Calculated properties

When As1 Nb8 P7 (Cmm2, no. 35) (at 6 GPa) is calculated with N12, the density of states within about 0.4 eV of the Fermi energy is 0.221 states/eV per atom.

We ran DFT-LDA on B2 Ge1 Mo6 (P312, no. 149) and found that its density of states within about 0.4 eV of the Fermi energy is 0.588 states/eV per atom and its enthalpy of mixing ΔH_mix from the P-31m end members Mo2Ge and Mo2B is 181.6 meV atom⁻¹.

When Ni1 Pt4 (C2/m, no. 12) is calculated with optPBE-vdW, the density of states within about 0.4 eV of the Fermi energy is 1.479 states/eV per atom, the electron spin polarization in an energy window around EF is -18.70 % and the highest spin magnetic moment among all atomic sites is 0.803 Bohr magnetons.

We ran HSE on Pt3 V1 (Fmmm, no. 69) and found that its density of states within about 0.4 eV of the Fermi energy is 0.597 states/eV per atom, its electron spin polarization in an energy window around EF is 40.56 % and its highest spin magnetic moment among all atomic sites is 1.915 Bohr magnetons. Experimentally, Pt3 V1 (phase not stated) has an ordered moment of 1 μB (for V, 1.7 K, atomically ordered).

We ran r²SCAN on Mo1 N6 Zr5 (P-6m2, no. 187) and found that its density of states within about 0.4 eV of the Fermi energy is 0.410 states/eV per atom.

When Ba1 Mn2 O1 P2 (P4/mmm, no. 123) is calculated with AM05, the density of states within about 0.4 eV of the Fermi energy is 0.673 states/eV per atom and the highest spin magnetic moment among all atomic sites is 2.699 Bohr magnetons.

When Co1 Mn2 Ni1 (P4/mmm, no. 123) is calculated with mBEEF, the density of states within about 0.4 eV of the Fermi energy is 0.483 states/eV per atom, the electron spin polarization in an energy window around EF is 41.76 % and the highest spin magnetic moment among all atomic sites is 3.524 Bohr magnetons.

We ran GGA-PBEsol on CaPdRuGe2 (I-4m2) and found that its density of states within about 0.4 eV of the Fermi energy is 0.411 states/eV per atom.